DFT results

When a neutral Si_i center in Co1 Hf2 Ni2 Si4 in P3m1, #156 (36-atom cell, from the pure elements) is calculated with DFT-r2SCAN, the defect formation enthalpy ΔH_f is -0.84 eV.

When a Co_Ni center (4-fold site) in Ca2 Ga1 Ni3 Si4 in C222, #21 (1 in 9) is calculated with r2SCAN+rVV10, the ΔE_sub is 0.63 eV.

We ran DFT-HSE06 on Pb3 S4 Sn1 in P2_1/m, #11 and found that its theoretical width of the largest electronic gap close to E_F is 1.177 eV and its theoretical E_gap (HOMO-LUMO) is 1.177 eV.

We ran PET-OMat-S (machine-learned potential) on a neutral C vacancy in Zr5AlC2 in P-6m2 (32-atom cell, from the pure elements) and found that its defect formation enthalpy ΔH_f is 2.49 eV.